DFT results

With HSE06 ΔSCF on r2SCAN+rVV10 geometries, we obtain for a Ti atom (in C9H21O3Ti; bonded to 3 O, and to O of the surface) of the adsorbed product of the step O-H* + Ti(OiPr)4 → O-Ti(OiPr)3* + iPrOH on hydroxylated bixbyite In2O3(111), with 3.4 bridging OH per nm² (coverage 0.56 per nm²) (remark: not checked against measurements; the product may have lower forms; less sure for a transition metal in a compound) a core-level Ti 2p3/2 binding-energy shift (relative to Ti bonded to 4 O in gaseous Ti(OiPr)4) of -0.87 eV. Calculations on an O atom (bonded to 2 In, 1 Ga and 1 Zn; 3.35 Å from the defect) at interstitial H (charge -1; as a hydroxyl; nearest metals Ga at 2.3 Å, Ga at 2.5 Å, Ga at 2.6 Å, Zn at 2.6 Å and In at 2.6 Å) in amorphous mixed oxide of indium, gallium and zinc in the atomic proportions 2:1:2 with HSE06 on r2SCAN geometries (remark: such values missed their lab check; a learned potential made the glass; metals trap two of the electrons, and in HSE06 such forms are almost never as stable as charge +1; includes a lasting rearrangement of the glass) yield an oxygen-17 quadrupolar coupling C_Q of -2.09 MHz. With RPBE//r2SCAN+rVV10, we obtain for the removal of one surface atom as H2O(g) on fluorinated anatase TiO2(001), with 4.7 terminal F per nm², after adsorbing 3.1 HF per nm² (1.28 nm² cell) (remark: not checked against measurements; a rebuilt layer, which a real surface needn't reach; an upper bound) a removal energy at the easiest site found, with any ligands taken from the surface of 0.50 eV. With optB88-vdW//rev-vdW-DF2, we obtain for N2H4* dissociation to 2 NH2* on the Ru(0001) surface covered with 9.8 CO per nm² (supercell area of 1.02 nm²) (remark: the same calculation in rev-vdW-DF2 missed its lab check on clean surfaces' barriers; any barrier to entering the layer is left out) a transition-state energy relative to the gas-phase reactant of -1.48 eV. With r2SCAN+rVV10 on rev-vdW-DF2 geometries, we obtain for an ordered monolayer of the thiol C12H26S (R-SH → RS* + ½ H2, R = dodecyl) on bare Co(0001) (4.76 molecules per nm², 1 per cell) (remark: this kind of calculation missed its lab check; such changes were mostly too negative) a work-function modification Δϕ due to the coating of -1.99 eV. Calculations on Ca on Hf's site next to Zr on Hf's site in monoclinic HfO2 (P21/c) (charge -1, spin 1/2, about C1 symmetry, nucleus: Hf with 7 O at 2.03 to 2.34 Å, 2.04 Å from the atom with the most spin) with HSE (remark: this charge is never the stable one) yield a site spin magnetisation (Voronoi-cell integration) of -0.016 electrons, a PAW-sphere s spin population of the atom of -0.001 electrons, a Np↑ − Np↓ in the atom's PAW sphere of -0.001 electrons and a Nd↑ − Nd↓ in the atom's PAW sphere of -0.015 electrons. Calculations on the etch step (*O)2SiF2 + ClF3(g) → (*O)SiF3 + *OClF2 (ClF3 breaking the Si-O back bond; once the site has reacted with 1 HF) on OH-terminated amorphous SiO2 (4.1 OH nm⁻²) (Si site with initial bond lengths Si-F 1.57, 1.58 Å and Si-O 1.60, 1.61 Å, breaking the 1.61 Å bond, 1.45 nm² cell) with r2SCAN+rVV10 (remark: one patch of a glass that a learned potential made; one site of one small amorphous model; the surface is metastable, as it has a lower form) yield a Si-F distance at the transition state (a bond that the reaction forms) of 1.70 Å, a O-Cl distance at the transition state (a bond that the reaction forms) of 2.73 Å, a scissile F–Cl bond length in the transition structure of 2.51 Å and a scissile Si–O bond length in the transition structure of 1.69 Å. With optB88-vdW on rev-vdW-DF2 geometries, we obtain for an ordered monolayer of the thiol C8H18S (R-SH → RS* + ½ H2, R = octyl) on bare (111)-oriented aluminum surface (remark: not checked against measurements; a thicker slab binds a little more weakly; a small difference, which magnifies errors) a ΔE per added molecule (3.63 → 4.15 molecules/nm², ΔE < 0 favorable) of -1.7 eV and a ΔE per added molecule (4.15 → 4.84 molecules/nm², ΔE < 0 favorable) of -1.9 eV. With r²SCAN, we obtain for a silver-for-boron substitution (AgB) in Al7BN8 (Cm, #8) (ordered alloy) (remark: this charge state isn't settled) a minimum Ag–N interatomic distance in charge state +1 of 2.15 Å, an off-centre displacement of the Ag atom at charge +1 of 0.10 Å, a minimum Ag–N interatomic distance in charge state 0 of 2.17 Å and an off-centre displacement of the Ag atom at charge 0 of 0.18 Å. Calculations on the reaction SiH3Cl* → SiH2Cl* + H* on Si-terminated NbSi2(10-12) precovered with 13.7 Si per nm² (1.53 nm² cell) with harmonic transition-state theory on RPBE//rev-vdW-DF2 (remark: the layer has a lower arrangement that the search missed; the reactant is unbound in this method, so this means little) yield a log₁₀ of the forward rate constant kf (s⁻¹) at 200 °C of 5.4, a log₁₀ of the forward rate constant kf (s⁻¹) at 300 °C of 6.4 and a log₁₀ of the forward rate constant kf (s⁻¹) at 400 °C of 7.1. With r2SCAN+rVV10, we obtain for the reaction Hf* + 4 F* + Al(CH3)3(g) → Hf vacancy + HfF3(CH3)(g) + AlF(CH3)2(g) at a top Hf atom (originally bonded to 6 F) on HfF4(-111) (1.78 nm² cell) (remark: this method missed its lab check on which materials etch) an overall reaction energy, normalised to the number of atoms removed of 3.07 eV. Calculations on an Ti atom inserted into amorphous Si3N4 (q = +3, average of the lowest-energy sites of the cells) with r²SCAN (remark: a learned potential made the glass; the guest binds to a flaw of the glass in some cells) yield a Bader effective charge of Ti, positive for electron loss of 1.87 e and a total spin moment M_tot of 1 Bohr magnetons. With rev-vdW-DF2, we obtain for an ordered monolayer of the thiol C10H5F17S (R-SH → RS* + H*, R = 1H,1H,2H,2H-perfluorodecyl, H* on a surface anion) on pristine (1-102) face of the α polymorph of Al2O3 (grafting density 2.74 molecules/nm², 2 per simulation cell) a number of gauche defects in the tails of 2 per cell, a mean molecule–substrate bond count of 1.5 per molecule, an average S–Al bond length (molecule–surface) of 2.32 Å and an adsorbate–substrate bond distance r(F–Al) of 2.08 Å. With RPBE, we obtain for interstitial O at the Σ3 (111)[1-10] symmetric tilt grain boundary in bcc Mo (one O atom per 0.17 nm² of boundary, pulled along its normal at 0 K with the lateral lattice held, 30-site bicrystal 4.5 Å across at its narrowest with boundaries 14 Å apart, strain counted from the clean bicrystal's length, tension positive) (remark: not fully relaxed) a normal stress σn (ε = 15%) of 10.7 GPa and a normal stress σn (ε = 18%) of 11.4 GPa. With LDA on r2SCAN+rVV10 geometries, we obtain for the short-circuited Pt(111)/Pca2_1-Hf0.5Zr0.5O2(001)/Pt(111) heterostructure (8 cation planes in the ordered alloy film, lattice mismatch taken up by straining the fcc platinum, sharp-interface monodomain model, polarization relative to the cubic fluorite parent) (remark: not checked against measurements; the electrode is strained by up to 5.7%; an electrode reconstructed) an E⊥ in the film (normal to the film plane, negative if opposing P) of 2.2 MV/cm. With DD-PBE0 on HSE06 geometries, we obtain for a technetium-for-zirconium substitution (TcZr) in baddeleyite (zirconium dioxide) (charge -1, spin 1, about C1 symmetry, nucleus: Tc with 6 O at 2.00 to 2.22 Å, part of the defect and with the most spin) a site spin magnetisation (Voronoi-cell integration) of 1.691 electrons. With PBEsol on r2SCAN+rVV10 geometries, we obtain for a short-circuited TiN(111)/AlN(0001)/TiN(111) capacitor with a wurtzite film and Ti-terminated electrodes (8 cation planes thick, rock-salt TiN strained to fit the film, abrupt single-domain model, with 2/3 N added for each outermost cation at its top interface, at the bottom electrode) (remark: the same calculation in r2SCAN+rVV10 missed its lab check; an electrode reconstructed; includes any change in the interface's bonding) an n-type SBH difference between polarization states (away from minus toward the electrode) of -0.30 eV. Calculations on a freestanding 0.81-nm-diameter nanowire oriented along the [100] direction of iridium monosilicide (Pnma, #62) (20 atoms per unit cell, composition Ir10Si10) with RPBE on rescaled r2SCAN geometries (remark: this method missed its lab check on elements' work functions; partly reconstructed from the ideal cut; counted from a Fermi level inside its gap) yield a Φ of 4.70 eV. With r2SCAN+rVV10, we obtain for the band of the Si-O stretch of OH bonded to Si (3 modes per cell) at the reacting site before the step O-H* + SiMe3(NMe2) → O-SiMe3* + HNMe2 on 4H-SiC(0001) surface with each topmost Si atom terminated by one OH group (1.0 nm² surface cell) (remark: an idealized termination) a harmonic freq. (intensity-weighted avg.) of 878 1/cm and a harmonic wavenumber ν̃ of the deuterated analogue (D instead of H) of 876 1/cm. Calculations on a palladium-for-magnesium substitution (PdMg) in ordered Mg0.5Zn0.5Se (P-4m2, #115) (ordered alloy) with r2SCAN+rVV10 with HSE06 band edges (remark: a charge may not be stable) yield a lowest stable net charge of -2 e. Calculations on a carbon-for-nitrogen substitution next to a phosphorus-for-silicon substitution (CN–PSi) in sinoite (disilicon dinitride oxide) (charge +1, spin 1/2, about C1 symmetry, nucleus: O with 1 P at 1.56 Å and 1 Si at 1.69 Å, 2.63 Å from the atom with the most spin) with HSE yield a Np↑ − Np↓ in the atom's PAW sphere of 0.023 electrons. Calculations on wurtzite AlN with Zr on 6.25% of the cation sites and compensating vacancies on 2.08% of the cation sites ((0001) film at +1% biaxial strain, one quasi-random Al44Zr3N48 cell, uniform polarization reversal through the layered hexagonal structure) with r2SCAN+rVV10 (remark: not checked against measurements) yield a ferroelectric switching barrier of 263.7 meV per formula unit, an energy offset of the reversed-polarization state from the starting state, without dopant migration of 0.1 meV per formula unit and a spontaneous polarization Ps (half the switched charge along c) of 120.5 μC/cm2. Calculations on calcium diffusing by the vacancy mechanism in ruthenium monosilicide (Pm-3m, #221) (on the Ru sublattice, in a pair with one Ru vacancy) with r²SCAN (remark: not checked against measurements; an upper bound; activation energies built on it missed their lab check) yield a 3D migration barrier of 3.40 eV and an energy of the highest solute–vacancy exchange transition state above the lowest-energy solute–vacancy pair of 1.66 eV. With HSE, we obtain for a chromium-for-dysprosium substitution (CrDy) in C-type dysprosia (at the 8a Wyckoff position, CN = 6 (O), d_avg = 2.28 Å, Δμi = 0 for all exchanged species, referenced to the pure elements) (remark: a hybrid suits this metal reservoir poorly; the guest's 4f shell is frozen; not checked against measurements) a defect formation energy with EF halfway between the VBM and CBM of 3.88 eV, a defect charge state q (EF at midgap) of 0.00 e, a formation energy at the VBM for charge state +2 of 1.95 eV, a formation energy at the VBM for charge state +1 of 2.44 eV, a formation energy at the VBM for charge state 0 of 3.88 eV and a formation energy at the VBM for charge state -1 of 8.30 eV. Calculations on adsorbed AlCl2I on Al-terminated NiAl(100) with detailed balance with unit sticking on optB88-vdW//rev-vdW-DF2 (remark: the same calculation in rev-vdW-DF2 missed its lab check on binding energies; some starts fell apart, so it may be short-lived) yield a log10(k_des/s⁻¹) at 200 °C of -13.8, a log10(k_des/s⁻¹) at 300 °C of -8.4 and a log10(k_des/s⁻¹) at 400 °C of -4.7. Calculations on a bismuth-for-indium substitution (BiIn) in zinc-blende indium(III) phosphide (most stable geometry for each charge state) with r²SCAN yield a principal value of the isotropic elastic dipole tensor, P, for q = 0 (positive = expansive) of 6.5 eV. Calculations on an N vacancy near the heterointerface of Al0.5Ga0.5N grown pseudomorphically on GaN(0001) (interface 1: Ga-polar GaN(0001) in contact with Al0.5Ga0.5N, site 3.5 Å into Al0.5Ga0.5N with 2 Al and 2 Ga neighbours) with HSE (remark: one site in one model; this method missed its lab check) yield an Et − Ev (+3/+1), GaN of 0.63 eV, a (+3/+1) charge transition level below the CBM of GaN of 2.58 eV, an Et − Ev (+3/+1), Al0.5Ga0.5N of 0.92 eV and a (+3/+1) charge transition level below the CBM of Al0.5Ga0.5N of 3.23 eV. With HSE06-D3(BJ)//r2SCAN+rVV10, we obtain for the reaction O-H* + InCl3 → O-InCl2* + HCl (first ligand exchange) on hydroxylated wurtzite ZnO(0001), with 5.6 bridging OH per nm² (1.08 nm² cell) (remark: r2SCAN+rVV10 missed its lab check on barriers; the polar slab has an unscreened field; the saddle may be that of another motion) an activation barrier from an intermediate of 2.44 eV, an energy of the transition state with respect to the infinitely separated reactants of -1.51 eV, an Ea,rev from an intermediate of 1.18 eV and an overall energy barrier including desorption (largest rise from any state to a subsequent one) of 2.85 eV. Calculations on an O atom (bonded to 1 In and 4 Zn at 1.97 to 2.31 Å) in amorphous mixed oxide of indium, gallium and zinc in the atomic proportions 2:1:3 (no defects, quench #3) with HSE06 on r2SCAN geometries (remark: such values missed their lab check; a learned potential made the glass) yield an oxygen-17 quadrupolar coupling C_Q of -1.67 MHz. With HSE06 on r2SCAN+rVV10 geometries, we obtain for Mn in place of Ti paired with a vacancy of O at the 180° domain wall on (100) in tetragonal BaTiO3 (with a and b clamped to SrTiO3, charge 0, defect at (0.5, 0.5, 0.5) and (0.5, 0.5, 0) of the non-polar parent's cell, one defect per 65 Å² of wall) (remark: not checked against measurements; the defect partly reverses its neighbours) an Eb to the domain wall (positive if attractive) of 0.043 eV and a magnitude of the energy change of the defect from one domain to the other of 0.022 eV. With RPBE//rev-vdW-DF2, we obtain for the reaction Ir(MeCp)(chd)* → Ir(cyclo[CH2CHCHCHCHCH])(MeCp)* + H* on Ir(211) precovered with 7.7 CO per nm² (1.82 nm² cell, chd: 1,3-cyclohexadiene) (remark: the clean surface's value is doubtful; it binds differently on the clean surface) a coverage-induced shift of the transition-state energy from its clean-surface value, both relative to the gas phase of 4.56 eV. With HSE06 on r2SCAN geometries, we obtain for an O atom (of a hydroxyl; neighbours Zn at 1.99 Å (which has 4 O), In at 2.15 Å (5 O), Zn at 2.32 Å (5 O); H at 0.987 Å; 0.99 Å from the defect) at interstitial H (charge +1; as a hydroxyl; nearest metals Zn at 2.3 Å, Zn at 2.4 Å, In at 2.7 Å, Zn at 2.9 Å and In at 2.9 Å) in amorphous ternary oxide containing indium and zinc in a mole ratio of 2 to 1 (remark: such values missed their lab check; a learned potential made the glass) an oxygen-17 quadrupolar coupling C_Q of -3.99 MHz and a quadrupolar asymmetry of 0.71.